formula & system & method & remark & result \\
\hline
GaAs & complex formed by O at the As position and Se at the As position, charge +1, spin 1/2, about Cs symmetry, nucleus: Ga with 4 As at 2.44 to 2.46 Å, 4.09 Å from the atom with the most spin, mean of 2 alike & HSE06 & this charge is never the stable one; the isotropic part lacks core polarization & smallest-magnitude principal value of the ⁶⁹Ga hyperfine tensor 81.2 MHz; ⁶⁹Ga A-tensor eigenvalue of intermediate magnitude 83.1 MHz; largest-magnitude principal value of the ⁶⁹Ga hyperfine tensor 101 MHz \\
alpha-Al₂O₃ & complex formed by C at the Al position and La at the Al position, most favourable atomic arrangement for each defect charge & DD-r²SCAN & not checked against measurements & E(+/2+) - E_VBM 2.12 eV; shift per unit pressure of the (+2/+1) defect level measured from the valence band edge, E_T − E_V 4 meV/GPa; rate of change with pressure of E_C − E_T for the (+2/+1) level 46 meV/GPa \\
reaction Ir(MeCp)(chd)* → Ir(cyclo[CH2CHCHCHCHCH])(MeCp)* + H* on Ir(111) precovered with 5.6 CO per nm² & 1.61 nm² cell, chd: 1,3-cyclohexadiene & optB88-vdW//rev-vdW-DF2 & the same calculation in rev-vdW-DF2 missed its lab check on clean surfaces' barriers; includes a transfer of charge that depends on the cell, and is probably overstated & activation energy from the adsorbed reactant 0.16 eV \\
amorphous indium gallium oxide with an atomic In:Ga ratio of 1:2 & O atom (bonded to 3 Ga; 2.86 Å from the defect) at an O vacancy (charge +2; the missing O was bonded to 3 Ga; nearest metals Ga at 1.9 Å, Ga at 2.1 Å, Ga at 2.4 Å, Ga at 3.1 Å and In at 3.3 Å) & LAK on r²SCAN geometries & such values missed their lab check; a learned potential made the glass & ¹⁷O QCC (C_Q) 5.57 MHz \\